DFT results

formula & space group & system & theory & result \\
\hline
Cu2Ni(100) & C2/m & 3.8 Å thick film & GGA-PBE & work function 4.77 eV \\
MoWS4 & Pmmn & - & PBE+D3(BJ) & cell parameter a 3.151 Å; cell length b 12.09 Å; cell parameter along the c axis 5.459 Å; crystal density 6.513 g/cm³; mean distance to the closest neighbouring atom 2.402 Å; mean interlayer spacing ⟨d⟩ 6.047 Å \\
GaN & - & Si atom occupying a Ga lattice site, 1 out of 18 & GGA-PBEsol & cell parameter a 3.181 Å; cell parameter along the c axis 5.197 Å; doped-site bond distance d_avg, averaged over the 4 nearest neighbours 1.787 Å; per-atom volume change ΔV/V_0 0.005 % \\
Ti2CO & R-3m & - & MACE-MPA-0 (machine-learned potential) & lowest q = 0 optical phonon frequency ν_opt (minus sign if imaginary) 184.6 cm⁻¹ \\